Computed values

We ran DFT (r2SCAN) on MgMnRu2 [P4/mmm] and found that its Fermi-level DOS projected onto Mn 3d orbitals (per eV per Mn atom) is 0.35 and its Fermi-level DOS projected onto Ru 4d orbitals (per eV per Ru atom) is 0.52.